Calculated properties

Q: What does ωB97M-V/SMD//B3LYP-D4 with no outer waters give for the aqueous species PdI(H2O)3⁺ (square-planar coordination, spin singlet)?
A: The Pd–I Wiberg bond index is 0.68, the min. Pd–O(aqua) Wiberg bond order (WBO) is 0.20 and the highest Wiberg bond index (WBI) between Pd and a coordinated water molecule is 0.32.